crystal & symmetry & theory & result \\
\hline
calcium metavanadate & C2/c, monoclinic & r²SCAN & elastic constant C$_{11}$ 69.8 GPa; elastic constant C$_{12}$ 37.5 GPa; elastic constant C$_{13}$ 21.3 GPa; elastic constant C$_{22}$ 50.7 GPa; elastic constant C$_{23}$ 15.5 GPa; elastic constant C$_{33}$ 84.6 GPa \\
PrMnB4 & Pbam & r²SCAN & elastic constant C$_{11}$ 440 GPa; elastic constant C$_{12}$ 37.9 GPa; elastic constant C$_{13}$ 72.2 GPa; elastic constant C$_{22}$ 426 GPa; elastic constant C$_{23}$ 69.9 GPa; elastic constant C$_{33}$ 275 GPa \\
SrLaMnNbO$_6$ & Pc, monoclinic & r2SCAN+U & elastic constant C$_{46}$ -0.2 GPa \\
Nd3NiAlS7 & P63 & r²SCAN & elastic constant C$_{11}$ 108 GPa; elastic constant C$_{12}$ 33.6 GPa; elastic constant C$_{13}$ 51.0 GPa; elastic constant C$_{33}$ 88.8 GPa; elastic constant C$_{44}$ 37.7 GPa \\